## KCaP (P6̄2m, no. 189)
TASK results
remark: doubtful
m_h* (harmonic average over directions): 1.831 m_e

## Ba2SeH2 (P-3m1)
PBE0-1/3 results
computed E_gap: 4.13 eV

## ZrAgGa2 (P4/mmm), at 1.5 GPa
hybrid DFT (HSE06) results
computed E_gap: 0.00 eV

## BaAg₂Al (R3̄m, no. 166)
hybrid DFT (HSE06) results
lowest ω_opt(Γ) (< 0 if imaginary): 54.64 cm-1

## CaSbNO2 (Ima2), on the lattice of SrSbNO2
revPBE0 results
computed E_gap: 1.89 eV

## Mg₂Zn₃O₅ (I4̄m2, no. 119), at 3 GPa
DFT (PBEsol) results
lowest ω_opt(Γ) (< 0 if imaginary): 76.48 cm-1
lattice thermal conductivity (κ_xx + κ_yy + κ_zz)/3 at 300 K: 27.29 W/m·K
κ_L (⊥ c, 300 K): 32.07 W/m·K
mean phonon thermal conductivity κ_ph at 300 K, excluding phonon-isotope scattering: 29.32 W/m·K

## Ta₂NbCN₂ (Ama2, no. 40)
DFT (r2SCAN) results
atomic volume: 11.7 Å³/atom

## Mo₂GeSi₃ (P4/nmm, no. 129)
DFT (PBEsol) results
atomic volume: 13.6 Å³/atom

## SrCaSSe (R3m, no. 160)
r2SCAN+D3(BJ)-ATM results
static dielectric constant κ: 10.5

## InSiTe₃ (P3̄1m, no. 162)
MACE-MPA-0+D3(BJ) (machine-learned potential) results
lowest ω_opt(Γ) (< 0 if imaginary): 33.22 cm-1

## YZrZn2 (P4/mmm)
r2SCAN+SOC results
atomic volume: 20.3 Å³/atom

## CaNi₃ZnAl (P2/m, no. 10), -1.5% uniaxial strain along [100], other dimensions held
PET-OMat-S (machine-learned potential) results
E(ε) − E(0): 1.836 meV atom⁻¹
σ (uniaxial, tension positive): -2.648 GPa

## AgCdSeF (P4/nmm, no. 129)
SevenNet-0 (machine-learned potential) results
second-order elastic constant C11: 82.98 GPa
second-order elastic constant C12: 86.15 GPa
second-order elastic constant C13: 44.34 GPa
second-order elastic constant C33: 84.99 GPa
second-order elastic constant C44: -62.78 GPa

## CaIn₂TiO₆ (R3, no. 146)
MS-PBEl results
enthalpy of formation: -2.25 eV atom⁻¹

## BaPdInSi₂ (I4mm, no. 107)
hybrid DFT (HSE06) results
atomic volume: 22.3 Å³/atom

## Lu₂O₂Te (P3̄m1, no. 164), +1% biaxial strain in the (10-10) plane, other dimensions held
DFT (r2SCAN) results
E(ε) − E(0): 2.969 meV atom⁻¹
mean in-plane stress σ_∥ (positive = tensile): 2.599 GPa